According to DFT (LDA), Pd2Cd5Au intermetallic [Cmmm, no. 65] (remark: without LO-TO splitting) has an ω_max(Γ) of 193 1/cm.

At the DFT-PBEsol level, the vanadium germanide V5Ge [Cmmm, no. 65] shows an isotropic aggregate VP of 6.459 km/s, a transverse acoustic velocity vT in polycrystalline form of 3.153 km/s and a θD from the mean sound velocity of 448.1 K.